compound; system; method; remark; result
gas-phase bond fission of ReO3(OH) yielding ReO2(OH) + O; -; ωB97M-V//ωB97X-D3(BJ); not checked against measurements; bond dissociation energy at 0 K 5.63 eV
reaction Sc(Me-amd)(Cp)* → Sc(Cp)* + Me-amd* on Al/Sc-terminated Al3Sc(111); Me-amd: N,N'-dimethylacetamidinate; harmonic transition-state theory on r²SCAN+rVV10//rev-vdW-DF2; "the same calculation in rev-vdW-DF2 missed its lab check on barriers; no saddle, and the path may rise further"; "log10 of the forward rate constant in s⁻¹ (200 °C) 5.2; log10 of the forward rate constant in s⁻¹ (300 °C) 6.4; log10 of the forward rate constant in s⁻¹ (400 °C) 7.2; log10 of the backward rate constant in s⁻¹ (300 °C, per site at unit coverages) 11.7"
the gas-phase dissociative electron attachment e⁻ + SnCl3(OtBu) → SnCl3⁻ + OtBu; -; PBE0-D3(BJ)//ωB97X-D3(BJ); not checked against measurements; thermochemical threshold energy at 0 K -1.00 eV
gas-phase reaction SiH2Cl2 → SiH2Cl + Cl; -; a collision-limit estimate on CCSD(T)//PBE0-D3(BJ); not checked against measurements; "log10 of an upper bound on the high-pressure rate constant in s⁻¹ (200 °C) -33.1; log10 of an upper bound on the high-pressure rate constant in s⁻¹ (300 °C) -24.4; log10 of an upper bound on the high-pressure rate constant in s⁻¹ (400 °C) -18.2"